Q: What does ωB97M-V//ωB97X-D3(BJ) give for gaseous VOCl2⁻ (anion of: dichlorooxovanadium)?
A: The ground state multiplicity M is 3.

Task: estimate the ωB97M-V//ωB97X-D3(BJ) result for gaseous Ir(C5Me5)⁻ (anion of: (pentamethylcyclopentadienyl)iridium).
Answer: ground state multiplicity M 4

Q: What does ωB97M-V//ωB97X-D3(BJ) give for gaseous FeCpCl(CO)⁻ (anion of: carbonylchloro(cyclopentadienyl)iron) (remark: a ground state's spin is unsure)?
A: The ground state multiplicity M is 4.

Task: estimate the ωB97M-V//ωB97X-D3(BJ) result for gaseous AlH(NiPr2)⁺ (cation of: (diisopropylamido)hydridoaluminium).
Answer: ground state multiplicity M 1

Q: What does ωB97M-V//PBE0-D3(BJ) give for gaseous CuCl2?
A: The electronic ground-state spin multiplicity is 2.

Q: What does ωB97M-V//PBE0-D3(BJ) give for gaseous [Mo(OMe)4]2 (remark: spin-contaminated; a ground state's spin is unsure)?
A: The electronic ground-state spin multiplicity is 1.

Task: estimate the ωB97M-V//ωB97X-D3(BJ) result for gaseous Te(iPr)⁻ (anion of: isopropyltellurium).
Answer: ground state multiplicity M 1

Q: What does ωB97M-V//ωB97X-D3(BJ) give for gaseous NiCl2(NCMe) (name: (acetonitrile)dichloronickel)?
A: The ground state multiplicity M is 3.

Q: What does ωB97M-V//ωB97X-D3(BJ) give for gaseous MoCp(OMe)⁻ (anion of: (cyclopentadienyl)(methoxo)molybdenum)?
A: The ground state multiplicity M is 2.

Task: estimate the ωB97M-V//ωB97X-D3(BJ) result for gaseous Ir(NMe2)3 (name: tris(dimethylamido)iridium).
Answer: ground state multiplicity M 1

Task: estimate the ωB97M-V//ωB97X-D3(BJ) result for gaseous PdH⁺ (cation of: palladium monohydride).
Answer: ground state multiplicity M 1

Q: What does ωB97M-V//ωB97X-D3(BJ) give for gaseous IrMeF2⁺ (cation of: difluoro(methyl)iridium)?
A: The ground state multiplicity M is 4.

Task: estimate the ωB97M-V//ωB97X-D3(BJ) result for gaseous RhCl2Br⁻ (anion of: bromodichlororhodium) (remark: a ground state's spin is unsure).
Answer: ground state multiplicity M 4

Q: What does ωB97M-V//ωB97X-D3(BJ) give for gaseous Ir(cyclo[C(CHCH3)CHCHCHCH])(chd) (chd: 1,3-cyclohexadiene)?
A: The multiplicity of the most stable spin state is 2.

Task: estimate the ωB97M-V//ωB97X-D3(BJ) result for gaseous AsH(SiH3)⁺ (rearranged, cation of: hydrido(silyl)arsenic).
Answer: ground state multiplicity M 1

Task: estimate the ωB97M-V//ωB97X-D3(BJ) result for gaseous Ru(chd)(CO)2⁺ (cation of: dicarbonyl(1,3-cyclohexadiene)ruthenium).
Answer: ground state multiplicity M 2

Q: What does ωB97M-V//ωB97X-D3(BJ) give for gaseous NbF2Cl (name: chlorodifluoroniobium)?
A: The ground state multiplicity M is 3.

Task: estimate the ωB97M-V//ωB97X-D3(BJ) result for gaseous SiMe(CF3) (name: methyl(trifluoromethyl)silicon).
Answer: ground state multiplicity M 1

Q: What does ωB97M-V//ωB97X-D3(BJ) give for gaseous Zr(O)H⁺ (cation of: hydridooxozirconium)?
A: The ground state multiplicity M is 1.

Task: estimate the ωB97M-V//ωB97X-D3(BJ) result for gaseous W(CO)3(NH3)⁺ (cation of: amminetricarbonyltungsten).
Answer: ground state multiplicity M 2

Q: What does ωB97M-V//ωB97X-D3(BJ) give for gaseous OsO2Cl2⁻ (anion of: dichlorodioxoosmium)?
A: The ground state multiplicity M is 2.

Task: estimate the ωB97M-V//PBE0-D3(BJ) result for gaseous Co(acac)3 (acac: acetylacetonate).
Answer: electronic ground-state spin multiplicity 1

Q: What does ωB97M-V//PBE0-D3(BJ) give for gaseous HfMe2?
A: The electronic ground-state spin multiplicity is 1.

Task: estimate the ωB97M-V//ωB97X-D3(BJ) result for gaseous CoH(SiH3)(CO)3.
Answer: multiplicity of the most stable spin state 2